Computed values

| formula | space group | functional | theoretical smallest valence-to-conduction band separation at the same k-point [eV] |
|---|---|---|---|
| AgHgTeI | Pmma | HSE06 hybrid DFT | 2.29 |
| H$_{3}$P$_{2}$O$_{2}$Cl$_{3}$ | Cm | r2SCAN+D4 | 4.79 |
| AgVF$_{4}$ | I4$_{1}$md | r2SCAN+rVV10 | 1.21 |
| elpasolite K$_{2}$NaAlF$_{6}$ | - | HSE06 hybrid DFT | 9.51 |
| PbGeO4 | I41/a | HSE06 hybrid DFT | 1.17 |
| Ti$_{2}$CO$_{2}$ | R$\bar{3}$m | HSE06 hybrid DFT | 1.44 |
| PdBrCl | C2/m | HSE06 hybrid DFT | 2.44 |
| Fe$_{3}$VO$_{6}$ | R3 | r2SCAN+U | 1.11 |